DFT results

Q: What does r2SCAN give for CaFe2(CO3)4 (P-1)?
A: The E_f is -1.71 eV/atom.

Q: What does r2SCAN+rVV10 give for Ge3As2Se3 (P2)?
A: The E_f is -0.20 eV/atom.

Task: estimate the r2SCAN result for TiCr2 (Fd-3m).
Answer: E_f 0.08 eV/atom

Q: What does r2SCAN give for blossite (Cu2V2O7)?
A: The E_f is -1.88 eV/atom.

Q: What does r2SCAN give for V4Si (P-4m2)?
A: The E_f is -0.41 eV/atom.

Task: estimate the r2SCAN result for Ti4MnBi2 (I4/mcm).
Answer: E_f -0.30 eV/atom

Q: What does r2SCAN+U give for InO (I4/mmm)?
A: The E_f is -1.62 eV/atom.

Experimentally, InSb (zincblende, F-43m) has a formation enthalpy of -30.5 kJ/mol, or -0.158 eV/atom (300 K).
Q: What does r2SCAN+rVV10 give for InSb (R-3m)?
A: The E_f is -0.15 eV/atom.

Q: What does r2SCAN give for CaMn2GeN4 (Pc)?
A: The E_f is -0.59 eV/atom.

Q: What does r2SCAN+U+rVV10 give for SnVO2 (P-1)?
A: The E_f is -1.89 eV/atom.

Task: estimate the r2SCAN result for Ti2V5Ga (Fm-3m).
Answer: E_f -0.10 eV/atom

Q: What does r2SCAN give for Ta4Ge (Cmmm)?
A: The E_f is -0.14 eV/atom.

Q: What does r2SCANh give for Cu3RuO4 (C2/m)?
A: The E_f is -0.84 eV/atom.

Task: estimate the r2SCAN+rVV10 result for PdScTe2Br (C2/m) (no spin).
Answer: E_f -1.00 eV/atom

Q: What does r2SCAN give for Mg2CrAu (C2/m)?
A: The E_f is -0.31 eV/atom.

Task: estimate the r2SCAN+U result for SrLaCoSbO6 (Pc).
Answer: E_f -2.57 eV/atom

Task: estimate the r2SCAN result for MnAl2Sn (P1).
Answer: E_f -0.14 eV/atom

When CuO (monoclinic, C2/c) is measured, the formation enthalpy is -157.3 kJ/mol.
Task: estimate the r2SCAN result for CuO (Cccm).
Answer: E_f -0.67 eV/atom

Task: estimate the r2SCAN result for BaTiP2 (I-42d).
Answer: E_f -1.04 eV/atom

Q: What does r2SCAN+rVV10 give for InSbSe3 (R3m) (no spin)?
A: The E_f is -0.43 eV/atom.

Q: What does r2SCAN give for MgMn3Ni4Sb4 (P-43m)?
A: The E_f is -0.39 eV/atom.

Task: estimate the r2SCAN result for KAu3GeS4 (P212121).
Answer: E_f -0.50 eV/atom

Task: estimate the r2SCAN+rVV10 result for Au5BO4 (P2/c).
Answer: E_f -0.64 eV/atom

Task: estimate the r2SCAN+rVV10 result for Bi2ZrO5 (R-3m).
Answer: E_f -2.17 eV/atom

Q: What does r2SCAN give for Ta3Mn2GaN (Fd-3m)?
A: The E_f is -0.59 eV/atom.

Task: estimate the r2SCAN result for Co3Si5 (R-3m).
Answer: E_f -0.41 eV/atom

Q: What does r2SCAN+rVV10 give for Mg2(CH2O2N)(BO3) (C2)?
A: The E_f is -1.93 eV/atom.

Task: estimate the r2SCAN+rVV10 result for Y2Cu3As4 (I4/mmm).
Answer: E_f -0.84 eV/atom

Task: estimate the r2SCAN result for SrZr2O5 (P1).
Answer: E_f -3.61 eV/atom

Q: What does r2SCAN+rVV10 give for ScPd2Bi (I4/mmm)?
A: The E_f is -0.71 eV/atom.

Task: estimate the r2SCAN result for Zn2TiMoN4 (P-3m1).
Answer: E_f -0.69 eV/atom

Task: estimate the r2SCAN result for K4BN2Cl (P21).
Answer: E_f -0.95 eV/atom